Crystal	Space group	System	Method	Remark	Result	measured
orthorhombic In2PAs	Pmn2_1	Si-on-As substitution (SiAs), 1 out of 8	PET-OMat-S (machine-learned potential)	-	ΔE_sub 1.3 eV	-
fluorite-type In2Au	-	-	r2SCAN	-	lattice parameter a 6.571 Å	a = 6.51 Å (CaF2 type)
tetragonal GaLi2PTe(110) surface	P4/mmm	film thickness 5.0 Å	PBEsol	-	work function φ 5.0 eV	-
monoclinic titanium iridium oxide TiIrO4(010) surface	P2_1/c	film thickness 9.2 Å	PBEsol	-	average nearest-neighbor distance 1.873 Å; separation of the film's two opposite outermost atomic planes 9.009 Å; shortest interatomic distance d_min 1.804 Å	-
hexagonal Fe2SeTe(11-20) surface	P-6m2	film thickness 3.9 Å	PBE	-	magnetic moment per atom 0.8 Bohr magnetons per atom	-
4H-SiC(10-10) surface	-	8.0 Å thick hydrogen-passivated film	PBE0@PBE	-	E_vac − E_CBM 1.6 eV	-
monoclinic SnGeBi4Se8	Cm	isolated sheet, N = 2 layers	HSEsol	doubtful: the step to a band edge, which was taken from another method's bands, may not hold here	calculated band gap Eg 0.0 eV	-
D019 SnMg3	-	-	MACE-MPA-0 (machine-learned potential)	-	second-order elastic constant C44 11.61 GPa; Voigt-Reuss-Hill Poisson ratio ν_VRH 0.356; longitudinal sound velocity vl (polycrystalline) 4.148 km s⁻¹; speed of sound (shear waves, polycrystal) 1.963 km s⁻¹; Debye temperature from elastic constants 232.0 K	-
orthorhombic hafnium titanium silicide HfTiSi2(010) surface	Pmc2_1	film thickness 15.4 Å	PBE	-	surface energy 2.4 J/m^2	-
cubic BaF2	-	-	r2SCAN	-	calculated minimum direct band gap 7.256 eV	smallest direct gap 11.0 eV (fluorite, single crystal, Γ15-Γ1 interband transition, above exciton peak, reflection spectra)
tetragonal iridium cobalt cadmium silicide IrCoCdSi	P4mm	-	r2SCAN	-	density of states N(E) averaged over approximately EF ± 0.2 eV 0.299 states/eV per atom; average vF 6.663 10⁵ m/s; degree of spin polarisation around EF -13.98 %; largest local magnetic moment (spin contribution) 0.869 Bohr magnetons	-
monoclinic Ta2PdS4TeSe	Cm	-	PET-MAD-S 1.6 (machine-learned potential)	doubtful: it includes the strain energy of another functional's geometry	ΔH_mix relative to PdTa2S4Se2 (Cm) and PdTa2S4Te2 (Cm) 1.315 meV/atom	-
monoclinic Cd4MgSTe4	Cm	neutral Te vacancy (VTe) (site 2 of 4), supercell size: 30 atoms	PBE	-	mean radial displacement of the defect's first coordination shell (positive outward) -0.106 Å; maximum host-atom displacement Δr_max 0.853 Å	-
orthorhombic cesium iodide CsI3(001) surface	Pnma	film thickness 5.2 Å	MS2	-	E_vac − E_CBM 3.9 eV	-
trigonal magnesium phosphide Mg3P2(11-20) surface	P-3m1	film thickness 10.3 Å	HSE06@PBE	-	ionization potential 4.8 eV	-
trigonal Pt3NiAl6 intermetallic	P3m1	Cu-on-Pt substitution (CuPt) (site 2 of 3), 1 out of 9	r2SCAN+SOC	doubtful: it includes the strain energy of another functional's geometry	ΔE_sub 1.9 eV	-